First-principles data

compound & symmetry & case & functional & remark & result \\
\hline
orthorhombic magnesium tantalate & Pbcn & lithium replacing magnesium (LiMg), at the chemical potential limit most favorable to the defect & r²SCAN with HSE06 band edges & further charges may be stable & formation energy with Fermi level at valence band top (charge +1) 3.17 eV; formation energy with Fermi level at valence band top (charge 0) 2.47 eV; formation energy with Fermi level at valence band top (charge -1) 3.36 eV \\
LiBO2 & I-42d & Mg on Li's site, in the growth that favours it most & r²SCAN with HSE06 band edges & further charges may be stable & formation energy with Fermi level at valence band top (charge +1) -3.42 eV; formation energy with Fermi level at valence band top (charge -1) 14.95 eV \\
orthorhombic ordered Mg0.5Zn0.5Se & Pmc21 & magnesium-on-zinc antisite defect (MgZn), at the chemical potential limit most favorable to the defect & r²SCAN+rVV10 with HSE06 band edges & - & formation energy with Fermi level at valence band top (charge 0) -0.02 eV \\
X2-Y2SiO5 & C2/c & Cl on O's site, site 8f at 0.09 0.5 0.14, in the growth that favours it most & r²SCAN with HSE06 band edges & - & formation energy with Fermi level at valence band top (charge +1) -1.52 eV; formation energy with Fermi level at valence band top (charge 0) 3.46 eV; formation energy with Fermi level at valence band top (charge -1) 7.78 eV \\
Ca2ZrO4 & Pbam & La on Ca's site, in the growth that favours it most & r²SCAN with HSE06 band edges & further charges may be stable & formation energy with Fermi level at valence band top (charge +1) -3.97 eV; formation energy with Fermi level at valence band top (charge 0) 0.85 eV; formation energy with Fermi level at valence band top (charge -1) 6.40 eV \\
CuAu-I In0.5Al0.5As & - & missing indium atom (VIn), at the chemical potential limit most favorable to the defect & r²SCAN+rVV10 with HSE06 band edges & - & formation energy with Fermi level at valence band top (charge -1) 3.52 eV; formation energy with Fermi level at valence band top (charge -2) 4.26 eV; formation energy with Fermi level at valence band top (charge -3) 5.41 eV \\
orthorhombic ordered MgSe0.8S0.2 & Immm & selenium-on-sulfur antisite defect (SeS), at the chemical potential limit most favorable to the defect & r²SCAN with HSE06 band edges & - & formation energy with Fermi level at valence band top (charge 0) -0.06 eV \\
tetragonal ordered In0.5Ga0.5As & I-42d & missing gallium atom (VGa), at the chemical potential limit most favorable to the defect & r²SCAN+rVV10 with HSE06 band edges & - & formation energy with Fermi level at valence band top (charge +1) 1.80 eV; formation energy with Fermi level at valence band top (charge 0) 2.64 eV; formation energy with Fermi level at valence band top (charge -2) 3.58 eV; formation energy with Fermi level at valence band top (charge -3) 4.29 eV \\
RuAsTe & P21/c & Ru vacancy, in the growth that favours it most & r²SCAN with HSE06 band edges & further charges may be stable & formation energy with Fermi level at valence band top (charge 0) 2.07 eV; formation energy with Fermi level at valence band top (charge -1) 2.88 eV; formation energy with Fermi level at valence band top (charge -2) 3.91 eV; formation energy with Fermi level at valence band top (charge -3) 5.74 eV; formation energy with Fermi level at valence band top (charge -4) 7.73 eV \\
monoclinic Zn2MoO4(TeO3) & P21 & tellurium-on-molybdenum antisite defect (TeMo), at the chemical potential limit most favorable to the defect & r²SCAN with HSE06 band edges & further charges may be stable & formation energy with Fermi level at valence band top (charge 0) 1.17 eV; formation energy with Fermi level at valence band top (charge -1) 4.51 eV; formation energy with Fermi level at valence band top (charge -2) 7.21 eV \\
tetragonal ordered Mg0.25Cd0.75Te & I-42m & cobalt replacing magnesium (CoMg), at the chemical potential limit most favorable to the defect & r²SCAN+rVV10 with HSE06 band edges & - & formation energy with Fermi level at valence band top (charge +1) 0.55 eV; formation energy with Fermi level at valence band top (charge 0) 0.45 eV; formation energy with Fermi level at valence band top (charge -1) 2.13 eV \\
tetragonal CZTS & I-42m & antimony replacing tin (SbSn), at the chemical potential limit most favorable to the defect & r²SCAN with HSE06 band edges & - & formation energy with Fermi level at valence band top (charge +1) 0.37 eV; formation energy with Fermi level at valence band top (charge 0) 0.98 eV; formation energy with Fermi level at valence band top (charge -1) 2.11 eV \\